formula & space group & system & functional & result \\
\hline
TiNiSb & F-43m & (110) surface & DFT (r2SCAN) & ΔE_H* (r2SCAN) -0.88 eV; ΔE_N* (r2SCAN) -1.85 eV; difference in adsorption energies (H minus N) at the r²SCAN level 0.97 eV \\
Li$_2$Ta$_3$N$_4$ (0001) & P6$_3$/mmc, #194 & slab: large & DFT (r2SCAN) & ΔE_H* (r2SCAN) 0.02 eV \\
LaAg2Cd8Tl & I41/amd & (100) surface, slab: large & DFT (r2SCAN) & ΔE_H* (r2SCAN) 0.01 eV; *CO adsorption energy ΔE from r2SCAN -0.73 eV; atomic hydrogen adsorption energy minus CO adsorption energy from the r²SCAN meta-GGA 0.74 eV \\
NbSe$_3$ (10-1) & P2$_1$/m, #11 & - & DFT (r2SCAN) & ΔE_H* (r2SCAN) 0.62 eV \\